Relaxed structures from a DFT study of Si on As's site at the As core of the 30° Shockley partial in AlAs (F-43m)

They can include metastable forms and reference structures, such as a clean host or a free molecule. Learned potentials proposed many of the starting structures, and made any amorphous part.

The defect in the dipole's cell (Al288As287Si, charge -1), relaxed in r2SCAN:
576
Lattice="21.4726 -19.6914 0.9582 20.3661 19.6914 -0.876 0 0 16.0645" pbc="T T T"
As 12.513 9.421 -0.377
Al 14.85 10.23 -0.254
Al 28.765 10.24 -0.312
As 17.22 6.147 -0.206
As 24.184 6.129 -0.176
Al 26.496 6.945 -0.231
Al 19.544 6.955 -0.173
As 19.515 9.412 -0.187
As 26.462 9.396 -0.234
Al 21.837 10.226 -0.182
As 14.877 12.694 -0.228
Al 17.211 13.51 -0.153
Al 24.153 13.501 -0.176
Al 24.255 3.674 -0.12
As 21.836 12.684 -0.145
As 17.275 15.97 -0.063
As 24.171 15.96 -0.099
Al 15.235 0.422 0.037
Al 22.065 0.399 0.027
Al 19.609 16.805 -0.041
As 13.006 -0.455 0.124
Al 26.907 -2.861 0.223
Al 12.962 -2.938 0.28
As 29.341 -6.95 0.383
As 31.692 -3.597 0.37
Al 10.751 -6.265 0.465
Al 31.67 -6.081 0.473
Si 10.79 -3.908 0.479
As 8.405 -7.024 0.596
Al 6.112 -2.906 0.712
Al 34.047 -2.819 0.827
As 6.151 -0.427 0.85
Al 3.916 0.442 0.957
As 41.281 -0.422 1.065
Al 38.981 0.41 1.129
As 34.212 -0.376 1.226
As 4.235 2.889 1.208
Al 6.596 3.69 1.274
As 6.653 6.152 1.374
Al 34.545 3.749 1.477
As 34.586 6.196 1.512
As 32.237 3.02 1.635
Al 9 6.937 1.553
Al 11.346 10.267 1.609
As 11.44 2.82 1.663
As 13.707 6.142 1.708
Al 29.955 7.011 1.658
As 29.939 9.452 1.676
As 9.589 -0.613 1.757
Al 13.761 3.68 1.78
Al 27.724 3.683 1.828
As 20.708 6.134 1.842
As 27.663 6.142 1.77
Al 23.026 6.949 1.832
Al 16.038 6.956 1.789
As 16.023 9.416 1.766
As 22.994 9.406 1.823
Al 18.352 10.23 1.82
Al 25.31 10.222 1.781
As 25.302 12.677 1.815
As 30.08 -0.429 1.919
As 18.458 2.863 1.89
As 25.42 2.858 1.893
Al 20.775 3.677 1.902
As 18.365 12.69 1.857
Al 20.69 13.51 1.873
Al 23.062 16.802 1.936
As 23.255 -0.421 2.037
Al 11.777 0.395 2.041
Al 25.56 0.402 2.003
As 20.74 15.97 1.96
As 16.307 -0.415 2.099
Al 18.605 0.408 2.053
As 18.76 -16.817 2.208
Al 21.075 -15.986 2.17
As 21.143 -13.526 2.247
As 21.081 -3.691 2.18
Al 16.438 -2.876 2.217
Al 23.396 -2.875 2.183
Al 16.526 -12.687 2.308
Al 23.466 -12.706 2.256
As 16.529 -10.233 2.331
As 23.49 -10.245 2.283
Al 18.841 -9.419 2.286
Al 25.817 -9.43 2.326
As 18.82 -6.962 2.268
As 25.811 -6.969 2.296
Al 21.135 -6.148 2.25
As 14.153 -3.698 2.303
As 28.098 -3.688 2.271
Al 30.421 -2.83 2.306
Al 32.213 0.669 2.302
Al 14.166 -6.154 2.35
Al 28.139 -6.146 2.366
Al 9.585 -3.048 2.352
As 30.495 -10.275 2.468
Al 11.899 -9.452 2.472
As 11.88 -7.021 2.497
As 32.839 -6.944 2.513
Al 7.247 -6.194 2.603
Al 35.184 -6.158 2.728
As 7.252 -3.745 2.68
Al 7.514 0.416 2.729
As 35.24 -3.698 2.816
Al 37.594 -2.886 2.91
As 2.844 -0.423 2.975
Al 0.554 0.419 3.033
As 37.819 -0.431 3.114
Al 35.518 0.373 3.215
As 7.815 2.831 3.269
As 35.666 2.854 3.445
Al 33.435 6.992 3.544
Al 10.187 3.591 3.602
As 10.181 6.078 3.591
As 12.512 9.418 3.64
Al 31.144 3.825 3.676
As 31.103 6.256 3.663
Al 12.51 6.941 3.693
Al 28.783 10.254 3.696
As 14.942 2.855 3.829
As 28.888 2.859 3.825
As 17.211 6.133 3.811
As 24.193 6.137 3.838
Al 19.538 6.949 3.844
Al 26.505 6.962 3.781
As 19.516 9.408 3.83
As 26.474 9.418 3.78
Al 14.847 10.235 3.763
Al 21.838 10.228 3.835
As 14.868 12.7 3.791
Al 24.167 13.511 3.838
As 21.949 2.859 3.919
Al 17.273 3.673 3.88
Al 24.256 3.679 3.893
As 21.847 12.689 3.87
Al 17.203 13.511 3.867
As 24.213 15.976 3.919
As 26.688 -0.421 4.046
Al 22.093 0.403 4.034
Al 28.992 0.382 3.964
As 17.258 15.971 3.962
Al 19.589 16.803 3.979
As 19.796 -0.419 4.054
Al 15.077 0.403 4.071
As 22.222 -16.81 4.172
Al 17.601 -15.994 4.231
Al 24.553 -15.982 4.182
As 17.618 -3.696 4.218
As 24.576 -3.696 4.213
Al 19.918 -2.875 4.183
Al 26.897 -2.868 4.246
As 12.744 -0.432 4.182
As 17.668 -13.529 4.3
As 24.627 -13.521 4.267
Al 19.982 -12.705 4.263
Al 26.96 -12.705 4.331
As 20 -10.244 4.291
As 26.995 -10.24 4.347
Al 22.32 -9.426 4.287
As 15.352 -6.974 4.339
As 22.306 -6.967 4.267
Al 17.658 -6.152 4.28
Al 24.629 -6.153 4.291
Al 12.948 -2.894 4.286
As 13.073 -10.263 4.447
Al 15.373 -9.425 4.353
As 29.345 -6.945 4.398
As 31.706 -3.588 4.381
Al 29.331 -9.422 4.452
Al 10.697 -6.135 4.477
Al 31.675 -6.076 4.487
As 10.632 -3.647 4.504
As 8.398 -6.987 4.604
Al 6.173 -2.9 4.719
Al 34.085 -2.85 4.829
As 6.438 -0.429 4.813
Al 4.102 0.411 4.943
Al 32.283 0.667 4.891
As 41.214 -0.423 5.095
Al 38.919 0.413 5.165
As 4.266 2.872 5.215
As 34.423 -0.444 5.259
Al 6.615 3.679 5.272
As 6.662 6.144 5.379
Al 34.57 3.751 5.479
As 34.596 6.197 5.533
Al 9.004 6.936 5.563
Al 11.346 10.269 5.623
As 11.394 2.787 5.703
As 32.281 2.997 5.655
As 13.693 6.119 5.728
Al 29.951 7.021 5.687
As 29.937 9.463 5.696
Al 13.737 3.651 5.807
Al 27.715 3.689 5.817
As 27.659 6.149 5.783
Al 16.029 6.943 5.804
Al 23.028 6.948 5.846
As 16.018 9.407 5.78
As 22.994 9.404 5.838
Al 18.348 10.224 5.835
Al 25.31 10.217 5.798
As 25.297 12.672 5.836
As 18.462 2.86 5.903
As 25.413 2.86 5.906
Al 20.779 3.676 5.917
As 20.71 6.133 5.857
As 18.366 12.685 5.869
Al 20.69 13.508 5.885
Al 23.063 16.808 5.938
As 30.277 -0.363 5.961
Al 18.619 0.405 6.036
Al 25.529 0.404 6.035
As 20.742 15.97 5.966
As 16.323 -0.424 6.051
As 23.232 -0.424 6.066
As 18.745 -16.816 6.226
Al 21.064 -15.985 6.188
As 21.082 -3.693 6.206
Al 16.435 -2.882 6.207
Al 23.395 -2.877 6.204
As 21.139 -13.524 6.264
Al 16.533 -12.686 6.324
Al 23.461 -12.699 6.273
As 23.492 -10.238 6.298
Al 18.845 -9.42 6.306
Al 25.82 -9.422 6.344
As 18.822 -6.963 6.291
As 25.82 -6.959 6.313
Al 14.183 -6.17 6.348
Al 21.136 -6.15 6.271
As 14.138 -3.714 6.28
As 28.124 -3.666 6.284
Al 30.452 -2.793 6.319
Al 11.656 0.381 6.265
As 16.534 -10.232 6.354
Al 11.897 -9.452 6.447
As 11.881 -7.008 6.439
Al 28.15 -6.131 6.382
As 30.496 -10.276 6.482
As 32.836 -6.944 6.53
Al 7.242 -6.214 6.637
Al 9.544 -3.018 6.631
As 7.231 -3.767 6.724
Al 35.179 -6.157 6.754
As 35.226 -3.696 6.858
Al 37.578 -2.879 6.938
As 2.871 -0.414 6.919
Al 0.574 0.419 7.002
Al 7.37 0.436 6.956
As 37.769 -0.421 7.174
As 9.54 -0.609 7.257
Al 35.468 0.432 7.304
As 7.779 2.86 7.304
As 35.666 2.888 7.474
Al 10.166 3.606 7.636
As 10.172 6.088 7.609
Al 33.428 7.005 7.555
Al 31.122 3.762 7.666
As 31.112 6.213 7.669
Al 12.506 6.942 7.709
As 12.512 9.419 7.655
Al 28.773 10.241 7.72
As 14.964 2.857 7.843
As 28.855 2.886 7.83
As 17.216 6.141 7.826
Al 26.5 6.95 7.801
As 19.514 9.409 7.846
As 26.467 9.405 7.798
Al 14.849 10.229 7.778
As 14.876 12.693 7.804
Al 29.028 0.436 7.914
As 21.945 2.856 7.938
Al 17.283 3.684 7.892
Al 24.257 3.676 7.912
As 24.187 6.133 7.856
Al 19.542 6.951 7.859
Al 21.836 10.224 7.851
As 21.836 12.683 7.887
Al 17.209 13.509 7.879
Al 24.152 13.5 7.856
As 24.169 15.959 7.933
As 26.728 -0.411 8.032
As 17.272 15.969 7.969
Al 19.605 16.806 7.991
As 19.757 -0.417 8.078
Al 15.234 0.411 8.069
Al 22.066 0.399 8.059
As 22.229 -16.811 8.179
Al 24.561 -15.985 8.185
As 17.59 -3.69 8.231
As 24.587 -3.69 8.227
Al 19.899 -2.873 8.197
As 12.99 -0.464 8.157
Al 17.608 -15.988 8.255
As 17.672 -13.526 8.319
As 24.629 -13.523 8.274
Al 19.985 -12.703 8.282
Al 26.965 -12.716 8.341
As 20.006 -10.243 8.308
Al 22.324 -9.424 8.305
As 22.313 -6.965 8.283
Al 17.648 -6.149 8.296
Al 24.635 -6.148 8.306
Al 13.016 -2.932 8.311
Al 26.909 -2.86 8.255
As 26.996 -10.248 8.361
Al 15.363 -9.423 8.369
As 15.337 -6.966 8.361
As 29.341 -6.95 8.415
As 31.692 -3.597 8.402
As 13.05 -10.233 8.458
Al 29.329 -9.427 8.466
Al 10.749 -6.309 8.497
Al 31.67 -6.081 8.506
As 10.778 -3.898 8.504
As 8.402 -7.01 8.626
Al 6.105 -2.903 8.744
Al 34.047 -2.82 8.859
As 6.152 -0.427 8.882
Al 3.914 0.443 8.99
As 41.279 -0.422 9.097
Al 38.98 0.41 9.161
As 4.237 2.888 9.24
As 34.212 -0.377 9.258
Al 6.599 3.686 9.307
As 6.653 6.149 9.406
Al 34.546 3.746 9.507
As 34.588 6.193 9.542
Al 9 6.936 9.586
Al 11.346 10.267 9.641
As 11.438 2.816 9.697
As 32.238 3.019 9.666
As 13.705 6.138 9.74
Al 29.957 7.013 9.691
As 29.939 9.457 9.711
As 9.596 -0.618 9.789
Al 13.761 3.676 9.816
As 27.664 6.145 9.803
Al 16.037 6.953 9.821
As 16.021 9.414 9.798
Al 25.311 10.222 9.816
As 25.301 12.677 9.848
As 18.457 2.861 9.923
As 25.421 2.86 9.925
Al 20.775 3.676 9.934
Al 27.724 3.685 9.86
As 20.708 6.134 9.874
Al 23.026 6.949 9.865
As 22.994 9.406 9.855
Al 18.351 10.228 9.852
As 18.364 12.689 9.889
Al 20.688 13.509 9.906
As 30.08 -0.429 9.951
Al 25.561 0.404 10.035
As 20.735 15.97 9.99
Al 23.055 16.803 9.967
As 16.302 -0.416 10.133
As 23.256 -0.421 10.069
Al 11.787 0.397 10.091
Al 18.604 0.406 10.085
As 18.76 -16.818 10.241
Al 21.074 -15.987 10.203
As 21.083 -3.691 10.211
Al 16.435 -2.876 10.242
Al 23.398 -2.875 10.214
As 21.143 -13.526 10.28
Al 16.527 -12.689 10.339
Al 23.466 -12.706 10.288
As 23.491 -10.245 10.316
Al 18.844 -9.42 10.318
As 18.823 -6.964 10.3
As 25.811 -6.969 10.329
Al 21.138 -6.148 10.282
As 14.138 -3.706 10.341
As 28.099 -3.688 10.304
Al 30.421 -2.83 10.339
Al 32.213 0.668 10.334
As 16.532 -10.235 10.364
Al 25.817 -9.429 10.358
Al 14.179 -6.166 10.384
Al 28.139 -6.146 10.399
Al 9.572 -3.022 10.432
As 30.495 -10.276 10.5
Al 11.898 -9.448 10.498
As 11.879 -7.003 10.531
As 32.839 -6.945 10.545
Al 7.247 -6.202 10.651
As 7.253 -3.751 10.702
Al 35.183 -6.159 10.76
As 35.239 -3.698 10.848
Al 7.502 0.411 10.772
Al 37.593 -2.886 10.943
As 2.841 -0.422 11.006
As 37.819 -0.431 11.147
Al 0.552 0.419 11.065
Al 35.517 0.373 11.247
As 7.819 2.826 11.3
As 35.665 2.854 11.477
Al 10.191 3.59 11.642
As 10.181 6.077 11.623
Al 33.435 6.992 11.57
Al 31.144 3.825 11.707
As 31.103 6.256 11.695
Al 12.51 6.941 11.726
As 12.512 9.418 11.672
Al 28.784 10.255 11.737
As 17.211 6.133 11.844
Al 26.505 6.962 11.815
As 26.474 9.418 11.814
Al 14.847 10.234 11.795
As 14.868 12.7 11.823
As 14.942 2.855 11.863
As 28.888 2.859 11.857
Al 17.273 3.673 11.913
Al 24.256 3.679 11.926
As 24.193 6.137 11.87
Al 19.538 6.949 11.876
As 19.515 9.408 11.861
Al 21.838 10.227 11.867
As 21.847 12.688 11.901
Al 17.203 13.511 11.899
Al 24.166 13.51 11.874
As 24.21 15.976 11.942
Al 28.992 0.383 11.996
As 21.949 2.859 11.951
As 17.257 15.971 11.994
Al 19.589 16.803 12.012
As 19.795 -0.419 12.085
As 26.688 -0.421 12.077
Al 15.076 0.403 12.111
Al 22.092 0.403 12.066
As 22.222 -16.81 12.205
Al 24.553 -15.982 12.214
As 17.614 -3.695 12.243
As 24.575 -3.696 12.245
Al 19.915 -2.875 12.21
As 12.743 -0.432 12.228
Al 17.6 -15.994 12.263
As 17.668 -13.529 12.333
As 24.627 -13.521 12.299
Al 19.982 -12.705 12.296
As 20 -10.243 12.324
Al 22.32 -9.426 12.32
As 22.305 -6.966 12.3
Al 17.658 -6.152 12.31
Al 24.629 -6.153 12.323
Al 12.951 -2.894 12.343
Al 26.897 -2.868 12.279
Al 26.96 -12.706 12.363
As 26.995 -10.24 12.379
Al 15.373 -9.425 12.383
As 15.353 -6.973 12.377
As 29.345 -6.946 12.431
As 31.706 -3.588 12.414
As 13.074 -10.264 12.469
Al 29.331 -9.422 12.484
Al 10.698 -6.138 12.533
Al 31.675 -6.076 12.52
As 10.636 -3.651 12.532
As 8.397 -6.986 12.648
Al 6.17 -2.899 12.758
Al 34.085 -2.85 12.862
As 6.434 -0.429 12.851
Al 32.283 0.667 12.923
Al 4.098 0.412 12.976
As 41.213 -0.423 13.126
Al 38.918 0.413 13.198
As 4.266 2.872 13.247
As 34.422 -0.443 13.292
Al 6.615 3.678 13.307
As 6.662 6.144 13.409
Al 34.569 3.754 13.51
As 34.594 6.2 13.563
Al 9.005 6.936 13.596
As 11.396 2.788 13.737
As 32.28 2.998 13.687
Al 29.95 7.02 13.719
As 29.937 9.459 13.731
Al 11.346 10.269 13.656
Al 13.737 3.655 13.841
Al 27.714 3.687 13.849
As 13.694 6.123 13.76
As 27.659 6.146 13.815
Al 16.03 6.946 13.837
As 16.019 9.409 13.812
Al 25.309 10.218 13.834
As 18.464 2.863 13.936
As 25.412 2.859 13.938
Al 20.78 3.677 13.949
As 20.71 6.134 13.889
Al 23.027 6.948 13.879
As 22.993 9.404 13.87
Al 18.349 10.225 13.867
As 18.367 12.686 13.9
As 25.297 12.671 13.869
Al 20.692 13.509 13.917
As 30.276 -0.363 13.993
As 20.745 15.97 13.997
Al 23.067 16.807 13.97
As 16.327 -0.42 14.086
As 23.231 -0.424 14.098
Al 18.62 0.407 14.068
Al 25.527 0.402 14.066
Al 21.063 -15.985 14.22
As 21.077 -3.692 14.235
Al 16.435 -2.881 14.237
Al 23.391 -2.877 14.235
As 18.745 -16.816 14.258
As 21.138 -13.523 14.296
Al 23.461 -12.698 14.305
As 23.491 -10.238 14.331
Al 18.842 -9.418 14.338
As 18.819 -6.961 14.323
As 25.819 -6.959 14.345
Al 21.133 -6.149 14.302
As 14.15 -3.706 14.322
As 28.123 -3.666 14.316
Al 11.649 0.382 14.318
Al 16.531 -12.684 14.356
As 16.531 -10.23 14.387
Al 25.82 -9.422 14.376
Al 14.171 -6.162 14.382
Al 28.15 -6.131 14.414
Al 30.451 -2.793 14.351
As 30.497 -10.276 14.514
Al 11.899 -9.456 14.474
As 11.884 -7.027 14.474
As 32.837 -6.943 14.562
Al 7.243 -6.204 14.687
As 7.223 -3.76 14.747
Al 9.563 -3.048 14.715
Al 35.18 -6.156 14.787
As 35.227 -3.695 14.89
Al 37.579 -2.878 14.971
As 2.87 -0.415 14.951
Al 0.575 0.419 15.033
Al 7.377 0.441 14.995
As 37.769 -0.42 15.206
As 9.535 -0.61 15.286
Al 35.468 0.434 15.336
As 7.777 2.867 15.338
As 35.665 2.891 15.506
As 10.173 6.09 15.641
Al 33.427 7.006 15.587
Al 10.165 3.607 15.668
Al 31.122 3.762 15.699
As 31.112 6.211 15.701
Al 12.507 6.945 15.742
Al 29.027 0.435 15.946
As 14.971 2.868 15.874
As 28.854 2.884 15.863
Al 17.287 3.692 15.924
As 21.945 2.855 15.97
As 19.758 -0.416 16.11
As 26.726 -0.411 16.064
As 22.228 -16.811 16.211
Al 24.561 -15.984 16.218
Al 19.897 -2.873 16.229
Al 17.607 -15.986 16.287
As 24.629 -13.523 16.306
Al 19.984 -12.702 16.314
As 20.004 -10.242 16.34
Al 22.322 -9.424 16.337
As 22.31 -6.964 16.315
Al 17.641 -6.146 16.329
Al 24.633 -6.148 16.338
As 17.591 -3.688 16.264
As 24.584 -3.69 16.259
As 17.67 -13.524 16.352
Al 26.965 -12.716 16.372
As 26.996 -10.248 16.393
Al 15.358 -9.417 16.402
As 15.332 -6.962 16.394
As 13.048 -10.235 16.491
Al 29.33 -9.427 16.498
